Computed values

V4SbSe8 (No. 119) | DFT (r2SCAN) | computed E_gap 0.00 eV